Computed values

Within r2SCAN on r2SCAN+rVV10 geometries, a surface Al atom (bonded to 3 O, and to C of the adsorbate; 0.7 Å above the adsorbate-free surface's top heavy atom) beside reacted SiMe3(OH) (split into C2H7OSi (on Al and O) and CH3 (on Al)) on bare α-Al2O3 (0001) substrate (coverage 0.73 per nm²) (remark: other products may be lower) is found to have a Bader charge of Al (ground state) of 2.43 e and a Bader charge of Al (with the core hole, counting its charge) of 2.77 e.

The H_i–O_N center in wurtzite AlN (P6_3mc) (charge 0) was studied in r2SCAN meta-GGA, where its Bader charge of Al (mean over 2 atoms 1.5 Å from the defect's centre) equals 2.42 e, its Bader charge of N (mean over 4 atoms 2.6 Å from the defect's centre) equals -2.38 e, its Bader charge of Al (mean over 2 atoms 2.6 Å from the defect's centre) equals 2.41 e, its Bader charge of Al (mean over 2 atoms 2.7 Å from the defect's centre) equals 2.41 e, its Bader charge of N (one atom 3.2 Å from the defect's centre) equals -2.40 e and its Bader charge of N (one atom 3.5 Å from the defect's centre) equals -2.38 e.